First-principles data

RPBE run on Al substituting for Ru at the asymmetric 35.4° grain boundary (1 -4 1)/(-11 -4 5) (Σ27) in CsCl-type RuAl, lowest arrangement found, 7.06 antisite atoms per nm² (remark: not checked against measurements; a lower structure may exist; may depend on the cell's size) finished: segregation energy from a substitutional site in bulk RuAl (negative if bound) (mean per antisite atom) = -0.79 eV